CdS (112̄0) (space group R3m), 8.2 Å slab by HSEsol (remark: doubtful: it includes the strain energy of another functional's geometry) -> surface energy 0.4 J m⁻²
TiNi₂Si₆ (101̄0) (space group P3̄m1), 12.8 Å slab by DFT-PBEsol -> surface energy 1.6 J m⁻²
RbCu₂I₃ (100) (space group Pnma), 13.9 Å slab by DFT-PBEsol -> surface energy 0.1 J m⁻²
MnFe₇ (100) (space group Cmmm), 4.2 Å slab by DFT (r2SCAN) -> surface energy 2.2 J m⁻²
WRuNi₂ (100) (space group I4̄m2), 7.4 Å slab by hybrid DFT (HSE06) (remark: doubtful: it includes the strain energy of another functional's geometry) -> surface energy 3.1 J m⁻²
NiAgCu₃ (112̄0) (space group R3m), 5.2 Å slab by r2SCAN+rVV10 (remark: doubtful: it includes the strain energy of another functional's geometry) -> surface energy 1.8 J m⁻²
SrRhGa₃ (100) (space group I4mm), 10.8 Å slab by PET-MAD-S 1.6 (machine-learned potential) -> surface energy 1.0 J m⁻²
Sc₂GeN (101̄0) (space group P6₃/mmc), 13.9 Å slab by PET-OMat-S (machine-learned potential) (remark: doubtful: the cell's symmetry or starting geometry may have kept it from a lower structure) -> surface energy 1.5 J m⁻²
TaPt (001) (space group Pmma), 19.9 Å slab by DFT-PBEsol -> surface energy 2.6 J m⁻²
V₂MoGe₆ (001) (space group C222), 19.7 Å slab by BLYP (remark: doubtful: it includes the strain energy of another functional's geometry) -> surface energy 0.6 J m⁻²
Bi₂SeO₆ (110) (space group Ccce), 10.7 Å slab by DFT (LDA) (remark: doubtful: it includes the strain energy of another functional's geometry) -> surface energy 0.4 J m⁻²
YScN2 (space group I41/amd), (110) surface, 6.6 Å film by PET-OMAD-S+D3(BJ) (machine-learned potential) -> surface energy 2.8 J m⁻²
Ni₂Cu (001) (space group I4₁/amd), 15.7 Å slab by EAM (force field) -> surface energy 2.8 J m⁻²
Cs₂K₂CdP₂ (112̄0) (space group R3̄m), 11.5 Å slab by SevenNet-0 (machine-learned potential) -> surface energy 0.2 J m⁻²
HfTe₄ (110) (space group P4/mcc), 13.8 Å slab by hybrid DFT (HSE06) (remark: doubtful: it includes the strain energy of another functional's geometry) -> surface energy 0.1 J m⁻²
AuAg₄Al (010) (space group Cmmm), 18.8 Å slab by hybrid DFT (HSE06) (remark: doubtful: it includes the strain energy of another functional's geometry) -> surface energy 1.0 J m⁻²